compound, symmetry, system, functional, result
monoclinic lanthanum copper oxide (La4CuO7), C2/m, -, GGA-PBEsol, density of states within about 0.4 eV of the Fermi energy 0.063 states/eV per atom
rhombohedral Mo3AsP2, R32, R32 order with 42% unlike pairs, LAK, density of states within about 0.4 eV of the Fermi energy 0.390 states/eV per atom
orthorhombic AsSe (arsenic monoselenide), Cmc2_1, at 4.5 GPa, r2SCAN meta-GGA, density of states within about 0.4 eV of the Fermi energy 0.326 states/eV per atom
trigonal W2Pb2S5Se3, P3m1, at 1 GPa, r²SCAN+rVV10, density of states within about 0.4 eV of the Fermi energy 0.399 states/eV per atom
YRu3AlSn, P6/mmm, -, r2SCAN meta-GGA, density of states within about 0.4 eV of the Fermi energy 1.019 states/eV per atom; energy per atom referenced to the P-6m2 atomic arrangement -1.296 meV atom⁻¹
monoclinic Zn3Sn3Se5Te, C2/m, -, GGA-PBEsol, density of states within about 0.4 eV of the Fermi energy 0.258 states/eV per atom
trigonal magnesium copper cadmium phosphide (Mg3Cu2Cd2P4), P-3m1, -, r2SCAN meta-GGA, density of states within about 0.4 eV of the Fermi energy 0.060 states/eV per atom
K2VCl3F, Immm, spins alternating (001) planes, GGA-PBEsol, density of states within about 0.4 eV of the Fermi energy 0.261 states/eV per atom; maximum site-projected spin moment 2.109 μB; energy difference E − E_FM (reference initialized as FM) -1.26 meV per V atom